r2SCAN meta-GGA run on HoNi2Si2 (I4/mmm, No. 139) (remark: 4f moments left out) finished: net magnetization = 0.00 μB per atom
r2SCAN meta-GGA run on Cs5GdO4 (Cm) (remark: the magnetic order is undecided) finished: net magnetization = 0.70 μB per atom
r2SCAN meta-GGA run on delafossite LaCuO2 (R-3m) finished: net magnetization = 0.00 μB per atom
r2SCAN meta-GGA run on ZnIn2Ga2O7 (P-6m2, No. 187) finished: net magnetization = 0.00 μB per atom
r2SCAN+rVV10 run on GdTeI (Pmmn, No. 59) finished: net magnetization = 0.00 μB per atom
r2SCAN meta-GGA run on β-GaO(OH) finished: net magnetization = 0.00 μB per atom
r2SCAN meta-GGA run on Mo3P7 (Im-3m, No. 229) finished: net magnetization = 0.00 μB per atom
r2SCAN+rVV10 run on Li3OI (P63/mmc, No. 194) finished: net magnetization = 0.00 μB per atom
r2SCAN meta-GGA run on K2ZnF4 (Fd-3m, No. 227) finished: net magnetization = 0.00 μB per atom
r2SCAN meta-GGA run on LaPt2In (P63/mmc, No. 194) finished: net magnetization = 0.00 μB per atom
r2SCAN+rVV10 run on PbNbSe2 (P-6m2) finished: net magnetization = 0.00 μB per atom
r2SCAN+rVV10 run on rock-salt LaS finished: net magnetization = 0.00 μB per atom
r2SCAN meta-GGA run on Au3P2 (R-3m, No. 166) finished: net magnetization = 0.00 μB per atom
HSE06+D3 run on delafossite CuGaO2 finished: net magnetization = 0.00 μB per atom
r2SCAN meta-GGA run on LiCl·H2O (Cmcm, No. 63) finished: net magnetization = 0.00 μB per atom
DFT (PBE) run on BaTaN2 (R-3m, No. 166) finished: net magnetization = 0.00 μB per atom
r2SCAN meta-GGA run on Co2ZnGe (Fm-3m, No. 225) finished: net magnetization = 0.00 μB per atom
r2SCAN+U run on Ba2Mn2O5 (Pbam, No. 55) finished: net magnetization = 0.00 μB per atom
r2SCAN meta-GGA run on Pd4Te (Cmcm, No. 63) finished: net magnetization = 0.00 μB per atom
r2SCAN meta-GGA run on ordered Cs0.5Na0.5Pd2As2 (C2/m, No. 12) finished: net magnetization = 0.00 μB per atom
r2SCAN+rVV10 run on GeTaS4 (P3m1, No. 156) (remark: the magnetic order is undecided) finished: net magnetization = 0.12 μB per atom
r2SCAN+rVV10 run on HfSnGeS6 (P312, No. 149) finished: net magnetization = 0.00 μB per atom
r2SCAN meta-GGA run on HfCdB (P-3m1, No. 164) finished: net magnetization = 0.00 μB per atom
HSE06 hybrid DFT run on CdInBr3 (Pnma, No. 62) finished: net magnetization = 0.00 μB per atom
DFT (PBE) run on LiIrAl2 (Fm-3m, No. 225) finished: net magnetization = 0.00 μB per atom
r2SCAN meta-GGA run on CuAlS2 (P-4m2) finished: net magnetization = 0.00 μB per atom
r2SCAN+rVV10 run on Ba2Pd (Fm-3m, No. 225) finished: net magnetization = 0.00 μB per atom
r2SCAN+rVV10 run on BaNH (Pnma, No. 62) finished: net magnetization = 0.00 μB per atom
r2SCAN+rVV10 run on CaIn2S4 (P-3m1, No. 164) finished: net magnetization = 0.00 μB per atom
r2SCAN meta-GGA run on Ca2DySi3 (Pnma, No. 62) (remark: 4f moments left out) finished: net magnetization = 0.00 μB per atom
rev-vdW-DF2 run on Sn2Bi4TeSe (R3m) finished: net magnetization = 0.00 μB per atom
r2SCAN+rVV10 run on Ga2AlAsSe3 (Cm) finished: net magnetization = 0.00 μB per atom